{"compound": "MgZn3Se4", "space_group": "P-43m", "system": "Rh-for-Mg substitution, alloy with ordered site occupancies", "method": "HSE06", "d_NN(Rh–Se) at q = +2 [Å]": 2.37, "displacement of Rh from the lattice site in charge state +2 [Å]": 0.11, "d_NN(Rh–Se) at q = +1 [Å]": 2.43, "displacement of Rh from the lattice site in charge state +1 [Å]": 0.01, "d_NN(Rh–Se) at q = 0 [Å]": 2.50, "displacement of Rh from the lattice site in charge state 0 [Å]": 0.00}